Simulation summary

Compound  Space group  System  Theory  Remark  Binding energy of one added O atom [eV]
MnGeN2 (manganese germanium nitride)  Pna2_1  O(i) defect  DFT (r2SCAN)  with a doubt in its output  -0.14